IrB3 in #194 | DFT-r2SCAN (remark: metallic, and in good metals electrons carry most of the heat) | K/μ 2.20 | longitudinal acoustic velocity 6.62 km/s | shear-wave speed cs 3.53 km/s | mean sound speed 3.94 km/s | Debye characteristic temperature 574 K | κL,min 1.8 W m⁻¹ K⁻¹
AgZnGa in P3m1 | DFT-r2SCAN (remark: metallic, and in good metals electrons carry most of the heat) | K/μ 5.72 | longitudinal acoustic velocity 3.57 km/s | shear-wave speed cs 1.34 km/s | mean sound speed 1.52 km/s | Debye characteristic temperature 179 K | κL,min 0.54 W m⁻¹ K⁻¹
Sr2Pt2Sn in #15 | DFT-r2SCAN (remark: metallic, and in good metals electrons carry most of the heat) | K/μ 2.25 | longitudinal acoustic velocity 3.53 km/s | shear-wave speed cs 1.87 km/s | mean sound speed 2.09 km/s | Debye characteristic temperature 212 K | κL,min 0.47 W m⁻¹ K⁻¹
Ni2Zn3 in #166 | DFT-r2SCAN (remark: metallic, and in good metals electrons carry most of the heat) | K/μ 2.80 | longitudinal acoustic velocity 5.06 km/s | shear-wave speed cs 2.49 km/s | mean sound speed 2.79 km/s | Debye characteristic temperature 363 K | κL,min 1.1 W m⁻¹ K⁻¹
Sc2Ni2Zn3 in #12 | DFT-r2SCAN (remark: metallic, and in good metals electrons carry most of the heat) | K/μ 2.38 | longitudinal acoustic velocity 5.22 km/s | shear-wave speed cs 2.71 km/s | mean sound speed 3.03 km/s | Debye characteristic temperature 365 K | κL,min 0.97 W m⁻¹ K⁻¹
BaSrAu2As2 in #164 | r²SCAN+rVV10 (remark: metallic, and in good metals electrons carry most of the heat) | K/μ 1.69 | longitudinal acoustic velocity 3.71 km/s | shear-wave speed cs 2.13 km/s | mean sound speed 2.37 km/s | Debye characteristic temperature 239 K | κL,min 0.51 W m⁻¹ K⁻¹
Cu7Ag in C2/m | DFT-r2SCAN (remark: metallic, and in good metals electrons carry most of the heat) | K/μ 3.38 | longitudinal acoustic velocity 4.74 km/s | shear-wave speed cs 2.19 km/s | mean sound speed 2.46 km/s | Debye characteristic temperature 318 K | κL,min 0.96 W m⁻¹ K⁻¹
C5H10ClN3 in #14 | r²SCAN+rVV10 | K/μ 2.65 | longitudinal acoustic velocity 4.13 km/s | shear-wave speed cs 2.07 km/s | mean sound speed 2.32 km/s | Debye characteristic temperature 330 K | κL,min 1.0 W m⁻¹ K⁻¹
Ti4PdBi2 in #140 | DFT-r2SCAN (remark: metallic, and in good metals electrons carry most of the heat) | K/μ 1.95 | longitudinal acoustic velocity 4.13 km/s | shear-wave speed cs 2.28 km/s | mean sound speed 2.54 km/s | Debye characteristic temperature 277 K | κL,min 0.65 W m⁻¹ K⁻¹
zincblende BeO | DFT-r2SCAN | K/μ 1.36 | longitudinal acoustic velocity 12.1 km/s | shear-wave speed cs 7.39 km/s | mean sound speed 8.16 km/s | Debye characteristic temperature 1280 K | κL,min 4.2 W m⁻¹ K⁻¹ [experimental value: BeO (P63mc): transverse speed of sound = 7059 m/s (ceramic, 99.5% pure, density 2.86 g/cm3, goniometric acoustic velocity), Debye temperature = 1180 K (calorimetric); BeO (wurtzite, P63mc): longitudinal speed of sound = 12.391 km/s (298 K, Hill average from single-crystal constants, ultrasonic pulse)]
La4Ag2InAl in #166 | DFT-r2SCAN (remark: metallic, and in good metals electrons carry most of the heat) | K/μ 3.05 | longitudinal acoustic velocity 3.32 km/s | shear-wave speed cs 1.59 km/s | mean sound speed 1.79 km/s | Debye characteristic temperature 173 K | κL,min 0.38 W m⁻¹ K⁻¹
MgCd2S3 in #36 | DFT-r2SCAN | K/μ 3.31 | longitudinal acoustic velocity 4.64 km/s | shear-wave speed cs 2.15 km/s | mean sound speed 2.42 km/s | Debye characteristic temperature 249 K | κL,min 0.59 W m⁻¹ K⁻¹